Computed values

| Crystal | Space group | System | Method | Remark | Result |
|---|---|---|---|---|---|
| Hf2Ge | I4/mcm | uniaxial [100] strain of +1.5% | MS0 | doubtful | N(E) within ~0.2 eV of E_F 0.357 states/eV per atom |
| Ta5W | P4/mmm | - | r2SCAN+rVV10 | - | N(E) within ~0.2 eV of E_F 1.056 states/eV per atom |
| Zr3Pt2PdZn3 | P-62m | - | HISS | - | N(E) within ~0.2 eV of E_F 0.492 states/eV per atom |
| Ti4AuInC2 | P-6m2 | - | BEEF-vdW | doubtful: the average over energy may be far from the value at the Fermi level itself, and can even change the other way | N(E) within ~0.2 eV of E_F 0.717 states/eV per atom |
| BaIrSnO6 | P312 | on the lattice of BaIrGeO6 | DFT-PBEsol | - | N(E) within ~0.2 eV of E_F 0.397 states/eV per atom; spin polarization ratio near the Fermi energy 43.99 %; largest on-site spin moment 1.127 μB |
| RuIr3 | Pmmm | - | DFT-r2SCAN | - | N(E) within ~0.2 eV of E_F 0.907 states/eV per atom; Fermi velocity averaged over the Fermi surface 5.616 10⁵ m/s; intraband plasma frequency ω_p (isotropic average) 9.783 eV; directionally averaged resistivity–mean free path product 4.130 10⁻¹⁶ Ω m²; energy relative to the I4/mmm phase 7.56 meV per atom |
| ZrTi3O2S2 | P3m1 | on the lattice of ZrTi3C2S2 | DFT-PBEsol | - | N(E) within ~0.2 eV of E_F 0.680 states/eV per atom |
| LaTi2Ir2 | I4/mmm | - | DFT (LDA) | - | N(E) within ~0.2 eV of E_F 0.970 states/eV per atom |